Calculated properties

We ran r²SCAN on CoBe4Si in P-6m2 (element: Si) and found that its surface energy of the most stable facet and termination is 0.79 J m⁻², its work function of the most stable termination of the lowest-energy surface is 4.41 eV and its silicon share of the lowest-energy facet viewed down the surface normal is 41 %.

When Ca16Pt7 in Fm-3m (element: Pt) is calculated with r²SCAN, the surface energy of the most stable facet and termination is 0.52 J m⁻², the work function of the most stable termination of the lowest-energy surface is 2.72 eV and the platinum share of the lowest-energy facet viewed down the surface normal is 23 %.

When LaScGe in I4/mmm, tetragonal is calculated with r²SCAN, the surface energy of the most stable facet and termination is 0.63 J m⁻² and the work function of the most stable termination of the lowest-energy surface is 2.27 eV.

When CaHf3N4 in Pm-3m is calculated with r2SCAN+rVV10, the surface energy of the most stable facet and termination is 1.41 J m⁻² and the work function of the most stable termination of the lowest-energy surface is 2.03 eV.

We ran r2SCAN+rVV10 on Ca$_{2}$YO$_{3}$ in I4/mmm, tetragonal and found that its surface energy of the most stable facet and termination is 0.69 J m⁻² and its work function of the most stable termination of the lowest-energy surface is 3.35 eV.

When Y$_{5}$GaS$_{4}$ in Cmcm, orthorhombic is calculated with r2SCAN+rVV10, the surface energy of the most stable facet and termination is 0.85 J m⁻² and the work function of the most stable termination of the lowest-energy surface is 2.33 eV.

When BaNbCN in P4/nmm, tetragonal is calculated with r²SCAN, the surface energy of the most stable facet and termination is 0.38 J m⁻² and the work function of the most stable termination of the lowest-energy surface is 1.91 eV.

When CsLa$_{7}$Al$_{4}$Ge$_{4}$As$_{2}$Te$_{2}$ in R-3m, rhombohedral is calculated with r2SCAN+rVV10, the surface energy of the most stable facet and termination is 0.50 J m⁻².

When Y$_{4}$N$_{3}$ in R-3m, rhombohedral is calculated with r2SCAN+rVV10, the surface energy of the most stable facet and termination is 1.42 J m⁻² and the work function of the most stable termination of the lowest-energy surface is 4.40 eV.

When BaLa$_{7}$SbAs$_{5}$S$_{2}$ in Pmma, orthorhombic is calculated with r2SCAN+rVV10, the surface energy of the most stable facet and termination is 0.42 J m⁻² and the work function of the most stable termination of the lowest-energy surface is 1.40 eV.

We ran r²SCAN on Ba$_{3}$PtAu$_{2}$Al$_{9}$ in P4/nmm, tetragonal and found that its surface energy of the most stable facet and termination is 0.37 J m⁻² and its work function of the most stable termination of the lowest-energy surface is 2.03 eV.

When CaHf$_{2}$N$_{3}$ in P-3m1, trigonal is calculated with r2SCAN+rVV10, the surface energy of the most stable facet and termination is 1.62 J m⁻² and the work function of the most stable termination of the lowest-energy surface is 1.84 eV.

When Y$_{2}$MgAl in Fm-3m, cubic (element: Al) is calculated with r²SCAN, the surface energy of the most stable facet and termination is 1.14 J m⁻².

We ran r²SCAN on Y$_{7}$ZnS$_{5}$ in Cmcm, orthorhombic and found that its surface energy of the most stable facet and termination is 0.84 J m⁻² and its work function of the most stable termination of the lowest-energy surface is 2.77 eV.

We ran r²SCAN on Sc$_{2}$Si in Pnma, orthorhombic (element: Si) and found that its surface energy of the most stable facet and termination is 1.25 J m⁻², its work function of the most stable termination of the lowest-energy surface is 3.27 eV and its silicon share of the lowest-energy facet viewed down the surface normal is 15 %.

When CsSc$_{3}$Te$_{4}$ in R-3m, rhombohedral is calculated with r²SCAN, the surface energy of the most stable facet and termination is 0.33 J m⁻² and the work function of the most stable termination of the lowest-energy surface is 1.76 eV.

When CsBa$_{11}$La$_{4}$Au$_{24}$Zn$_{8}$ in P6/mmm, hexagonal is calculated with r²SCAN, the surface energy of the most stable facet and termination is 0.44 J m⁻² and the work function of the most stable termination of the lowest-energy surface is 1.91 eV.

We ran r2SCAN+rVV10 on BaLa$_{2}$PdPt$_{2}$ in P2$_{1}$/m, monoclinic and found that its surface energy of the most stable facet and termination is 0.55 J m⁻² and its work function of the most stable termination of the lowest-energy surface is 2.63 eV.

We ran r²SCAN on La2Lu3YMoSb2 in Amm2 and found that its surface energy of the most stable facet and termination is 0.75 J m⁻² and its work function of the most stable termination of the lowest-energy surface is 3.24 eV.

When Zr5Si3N in P63/mcm is calculated with r²SCAN, the surface energy of the most stable facet and termination is 1.84 J m⁻² and the work function of the most stable termination of the lowest-energy surface is 3.55 eV.

When CsNiCuP$_{2}$ in I-4m2, tetragonal is calculated with r²SCAN, the surface energy of the most stable facet and termination is 0.35 J m⁻².

We ran r²SCAN on Ba$_{2}$IrPtSi$_{2}$ in P2$_{1}$, monoclinic and found that its surface energy of the most stable facet and termination is 0.33 J m⁻².

When BaTh10MgP12 in P6_3/mmc is calculated with r²SCAN, the surface energy of the most stable facet and termination is 0.81 J m⁻² and the work function of the most stable termination of the lowest-energy surface is 3.23 eV.

When KLa$_{2}$ThSb$_{2}$Te$_{2}$ in R-3m, rhombohedral is calculated with r2SCAN+rVV10, the surface energy of the most stable facet and termination is 0.50 J m⁻².